Simulation summary

r2SCAN with HSE06 band edges run on Ir2Si on F-terminated diamond(001) (remark: this method failed its lab check) finished: electron injection barrier = 1.95 eV, hole injection barrier = 3.35 eV
r2SCAN with HSE06 band edges run on Si (100) contacted by TiSi, with Sc segregation (remark: this method failed its lab check) finished: electron injection barrier = 0.37 eV, hole injection barrier = 0.75 eV
r2SCAN with HSE06 band edges run on NiGe on AlGaN2(10-10) (remark: this method failed its lab check) finished: electron injection barrier = 1.79 eV, hole injection barrier = 2.39 eV
r2SCAN with hybrid band edges run on SiGe3 with an a-Ga2O3 overlayer (remark: a learned potential made the glass; this method failed its lab check) finished: conduction band offset (Ga2O3 relative to SiGe3) = -0.103 eV, valence band offset (barrier for holes) = 3.971 eV
r2SCAN with hybrid band edges run on GaN with an a-Hf0.9La0.1O1.95 overlayer (remark: a learned potential made the glass; this method failed a lab check: barrier for electrons) finished: conduction band offset (Hf0.9La0.1O1.95 relative to GaN) = 1.758 eV
r2SCAN with HSE06 band edges run on ZnO (0001) contacted by Hf2Cu (remark: this method failed its lab check) finished: electron injection barrier = -0.05 eV, hole injection barrier = 2.55 eV
r2SCAN with HSE06 band edges run on AlN (10-10) contacted by ZrAg (remark: this method failed its lab check) finished: electron injection barrier = 2.28 eV, hole injection barrier = 3.33 eV
r2SCAN+rVV10 with HSE06 band edges run on orthorhombic AuSn4 (110)/cubic ZnSe (110) contact (remark: this method failed a lab check: a barrier's change between two metals on one substrate) finished: electron injection barrier = 0.94 eV, hole injection barrier = 1.40 eV
r2SCAN with HSE06 band edges run on Ni2Si on Si(110), with segregated Zr (remark: this method failed its lab check) finished: electron injection barrier = 0.42 eV, hole injection barrier = 0.70 eV
r2SCAN+rVV10 with HSE06 band edges run on orthorhombic Cu3Sn (100)/SiO2 (100) [I-42d] contact (remark: this method failed a lab check: a barrier's change between two metals on one substrate) finished: electron injection barrier = 3.07 eV, hole injection barrier = 4.76 eV
r2SCAN with HSE06 band edges run on RuAl on InP(110) (remark: this method failed a lab check: a barrier's change between two contacts on one III–V crystal; this method failed a lab check: a barrier's change between two nitrides or other such compounds on Si or Ge) finished: electron injection barrier = 0.43 eV, hole injection barrier = 0.91 eV
r2SCAN+rVV10 with HSE06 band edges run on Ta3N5 (110) covered by Re (0001) finished: electron injection barrier = 0.31 eV
r2SCAN with HSE06 band edges run on V on AlN(000-1) (remark: this method failed its lab check) finished: electron injection barrier = 1.66 eV, hole injection barrier = 3.95 eV
r2SCAN+rVV10 with HSE06 band edges run on hexagonal Zr (0001)/monoclinic Ga2S3 (010) contact (remark: this method failed a lab check: a barrier's change between two metals on one substrate) finished: electron injection barrier = 1.39 eV, hole injection barrier = 1.59 eV
r2SCAN with hybrid band edges run on GaN with an a-Hf0.6Al0.4O1.8 overlayer (remark: a learned potential made the glass; this method failed a lab check: barrier for electrons) finished: conduction band offset (Hf0.6Al0.4O1.8 relative to GaN) = 2.281 eV
r2SCAN with hybrid band edges run on 4H-SiC with an a-Si0.9La0.1O1.67N0.19 overlayer (remark: a learned potential made the glass; this method failed a lab check: barrier for electrons) finished: conduction band offset (Si0.9La0.1O1.67N0.19 relative to 4H-SiC) = 2.353 eV